Simulation summary

r²SCAN+rVV10 predicts that BaTiTe3 (space group P63/mmc) has a wavelength of the reflectance dip of 650 nm and a minimum reflectance of the dip of 30 %.
r²SCAN+rVV10 predicts that Bi1 In3 (space group I4/mmm) has a resistivity–mean free path product along the worst axis of 11.6 ×10⁻¹⁶ Ω m².
r²SCAN+U gives Cr3 Ni1 O24 P6 (space group P1) a nickel electric field gradient (Vzz) of -0.37 ×10²¹ V/m², a Ni quadrupolar asymmetry parameter ηQ of 0.43, a modulus of the nickel nuclear quadrupole coupling e²Qq/h of 1.46 MHz and a highest Ni NQR frequency of 0.754 MHz.
r2SCAN predicts that Dy1 Ga1 Mn1 (space group P-62m) has an elastic stiffness C11 of 132 GPa, an elastic stiffness C12 of 37.2 GPa, an elastic stiffness C13 of 52.9 GPa, an elastic stiffness C33 of 127 GPa and an elastic stiffness C44 of 72.9 GPa.